amorphous oxide of In and Ga in the atomic ratio 1:5, O atom (bonded to 1 In and 2 Ga; 3.38 Å from the defect) at interstitial H (charge -1; as H on metal; nearest metals In at 1.8 Å, Ga at 2.5 Å, Ga at 2.7 Å, Ga at 2.9 Å and Ga at 3.0 Å) by HSE06 on r²SCAN geometries (remark: such values missed their lab check; a learned potential made the glass; usually not the lowest form at this charge) -> ¹⁷O quadrupole coupling constant (C_Q) 5.46 MHz
In2O3 in the amorphous state, O atom (bonded to 4 In; 3.92 Å from the defect) at an O vacancy with one H 2.1 Å away (charge -1; as H on metal; the missing O was bonded to 3 In; the metals nearest to the vacant site are In at 1.6 Å, In at 1.8 Å, In at 2.1 Å, In at 3.6 Å and In at 3.8 Å) by LAK on r²SCAN geometries (remark: such values missed their lab check; a learned potential made the glass; it may ionize in a larger cell; metals trap two of the electrons, and in HSE06 such forms are almost never as stable as charge +1) -> ¹⁷O quadrupole coupling constant (C_Q) -1.95 MHz
amorphous In-Zn oxide (In:Zn = 1:3), O atom (bonded to 3 Zn; 3.50 Å from the defect) at an O vacancy with one H 3.7 Å away (charge -1; as H on metal; the missing O was bonded to 4 Zn; the metals nearest to the vacant site are Zn at 1.3 Å, Zn at 1.7 Å, Zn at 1.7 Å, Zn at 2.8 Å and In at 3.3 Å) by r²SCAN (remark: such values missed their lab check; a learned potential made the glass; it may ionize in a larger cell; metals trap two of the electrons, and in HSE06 such forms are almost never as stable as charge +1; includes a lasting rearrangement of the glass) -> ¹⁷O quadrupole coupling constant (C_Q) 4.37 MHz, quadrupole asymmetry parameter η 0.61
amorphous oxide of Ga and Zn in the atomic ratio 2:1, O atom (bonded to 2 Ga and 2 Zn; 3.86 Å from the defect) at an O vacancy holding one H (charge +1; as H on metal; the missing O was bonded to 2 Ga and 1 Zn; nearest metals Ga at 1.7 Å, Zn at 2.0 Å, Ga at 2.5 Å, Zn at 2.9 Å and Ga at 3.1 Å) by LAK on r²SCAN geometries (remark: such values missed their lab check; a learned potential made the glass; includes a lasting rearrangement of the glass) -> ¹⁷O quadrupole coupling constant (C_Q) 2.74 MHz